DFT results

B4C3Ti3W2 (P-6m2, #187), (10-10) surface by DFT (r2SCAN) -> surface energy 2.90 J m⁻²
Hf3O (R-3c), (21-31) surface by DFT (r2SCAN) -> surface energy 2.18 J m⁻²
PrZn3 (Pnma), (100) surface by DFT (r2SCAN) -> surface energy 1.10 J m⁻²
MgFe10V6O24 (C2/m), (001) surface by DFT (r2SCAN) -> surface energy 0.69 J m⁻²
Hf2Nb2Mn6GaAl (P3m1), (20-21) surface by DFT (r2SCAN) -> surface energy 2.22 J m⁻²
Ni2Pd3 (I4/mmm, #139), (001) surface by DFT (r2SCAN) -> surface energy 1.64 J m⁻²
Cu2O(NO3)F (Fdd2), (110) surface by r²SCAN+rVV10 -> surface energy 0.40 J m⁻²
AsK3S3Te (Pnma, #62), (010) surface by DFT (r2SCAN) -> surface energy 0.21 J m⁻²
GaSnSb (P63mc), (11-22) surface by r²SCAN+rVV10 -> surface energy 0.70 J m⁻²
As4Tc (Cc, #9), (010) surface by DFT (r2SCAN) -> surface energy 1.05 J m⁻²
FeMoF6 (P-3m1), (10-10) surface by r²SCAN+U -> surface energy 0.41 J m⁻²
Cs2Cu2TiTe4 (C222), (010) surface by DFT (r2SCAN) -> surface energy 0.26 J m⁻²
B6Be3C2 (R-3c, #167), (01-15) surface by DFT (r2SCAN) (remark: perhaps lowered by a distortion) -> surface energy 0.35 J m⁻²
Li5MgSbTe2 (Imm2, #44), (101) surface by r²SCAN+rVV10 -> surface energy 0.44 J m⁻²
Mn11Nb4V3 (P-3m1, #164), (11-22) surface by DFT (PBEsol) -> surface energy 3.22 J m⁻²
ScTe2V (P-3m1, #164), (10-11) surface by r²SCAN+rVV10 -> surface energy 0.62 J m⁻²
Ag3S4Sb (I-42m, #121), (001) surface by r²SCAN+rVV10 (remark: may be polar) -> surface energy 0.74 J m⁻²
Al5Fe6Ga (Cmmm, #65), (110) surface by DFT (r2SCAN) -> surface energy 2.12 J m⁻²
MoNaO6Si2 (C2/c, #15), (22-1) surface by DFT (r2SCAN) -> surface energy 1.37 J m⁻²
FeZnP2 (P63/mmc), (11-23) surface by DFT (r2SCAN) -> surface energy 0.73 J m⁻²
AlBr2I (P3_112, #151), (20-21) surface by DFT (r2SCAN) (remark: perhaps lowered by a distortion) -> surface energy 0.16 J m⁻²
Al6O12Tc (R-3, #148), (10-14) surface by DFT (r2SCAN) -> surface energy 1.63 J m⁻²
Ag2Se2Sr (I4_1/amd, #141), (001) surface by DFT (r2SCAN) -> surface energy 0.38 J m⁻²
LuCo3Cr4O12 (Im-3), (111) surface by DFT (r2SCAN) (remark: may be polar) -> surface energy 1.73 J m⁻²